## Ti2HgZnO4Cl4, freestanding sheet
DFT-LDA results
remark: doubtful: it includes the strain energy of another functional's geometry
formation energy per atom: -1.98 eV per atom

## SnSi3CGe3 [Amm2, No. 38]
DFT (PBEsol) results
formation energy per atom: 0.21 eV per atom

## Zn2HgCd2S5 [Cm, No. 8]
PBE+D3(BJ) results
calculated widest band gap in the vicinity of the Fermi level: 0.626 eV
calculated energy gap between occupied and unoccupied states: 0.626 eV

## PdTiGe [P-62m, No. 189], (10-10) facet, 9.5 Å slab
vdW-DF-cx results
remark: doubtful: it includes the strain energy of another functional's geometry
surface energy per unit area: 2.12 J/m²